Calculated properties

Calculations on RuCrBa₂O₆ (space group P6₃mc, No. 186) with r2SCAN yield a net magnetization of 0.00 μB/atom.
Calculations on BaSbO₅H₃ (space group P1̄, No. 2) with PBE yield a net magnetization of 0.00 μB/atom.
Calculations on KClF2 (space group P4/mmm) with r2SCAN yield a net magnetization of 0.00 μB/atom.
With r2SCAN, we obtain for Zr6MoSb2 (space group P-62m) a net magnetization of 0.00 μB/atom.
Calculations on Mo₂Sm₂O₇ (space group I4₁/a, No. 88) with r2SCAN+U (remark: 4f moments left out) yield a net magnetization of 0.36 μB/atom.
With r2SCAN, we obtain for GaPt₅Th (space group R3̄m, No. 166) a net magnetization of 0.00 μB/atom.
With r2SCAN, we obtain for HfCdAs2 (space group P-4m2) a net magnetization of 0.00 μB/atom.
With r2SCAN, we obtain for In₄Pt₅Pa₂ (space group R3m, No. 160) a net magnetization of 0.00 μB/atom.
With PBE, we obtain for VAl₃O₆ (space group R3, No. 146) a net magnetization of 0.00 μB/atom.
Calculations on PaRu2Os2B4 (space group P42) with r2SCAN yield a net magnetization of 0.00 μB/atom.
With r2SCAN+rVV10, we obtain for β-copper(I) tetraiodomercurate(II) a net magnetization of 0.00 μB/atom.
Calculations on ZnMgSb (space group P3̄m1, No. 164) with HSE06 yield a net magnetization of 0.00 μB/atom.
Calculations on Nb₃LiO₆ (space group Immm, No. 71) with r2SCAN+D4 yield a net magnetization of 0.00 μB/atom.
Calculations on Na2SrNiF6 (space group Pc) with r2SCAN (remark: the magnetic order is undecided) yield a net magnetization of 0.20 μB/atom.
With r2SCAN, we obtain for Si₂O₃Br₂ (space group P4̄, No. 81) a net magnetization of 0.00 μB/atom.
With r2SCAN+rVV10, we obtain for In3AlAs2P2 (space group Pmc21) a net magnetization of 0.00 μB/atom.
With r2SCAN, we obtain for Cd₃K₅Rb₅O₈ (space group Cm, No. 8) a net magnetization of 0.00 μB/atom.
Calculations on GaPt₂La (space group Cmcm, No. 63) with PBE yield a net magnetization of 0.00 μB/atom.
With r2SCAN+rVV10, we obtain for RbBeAs (space group P63/mmc) a net magnetization of 0.00 μB/atom.
Calculations on Re₃Hf₃B₂As (space group P6̄, No. 174) with r2SCAN yield a net magnetization of 0.00 μB/atom.
Calculations on Bi3Te3Cl2F (space group P31m) with r2SCAN+rVV10 yield a net magnetization of 0.00 μB/atom.
Calculations on Cd₃K₇Rb₃O₈ (space group Cm, No. 8) with r2SCAN yield a net magnetization of 0.00 μB/atom.
Calculations on TiVNi2Ga2 (space group P63/mmc) with PBE yield a net magnetization of 0.00 μB/atom.
With r2SCAN, we obtain for YRh4B4 (space group P42/nmc) a net magnetization of 0.00 μB/atom.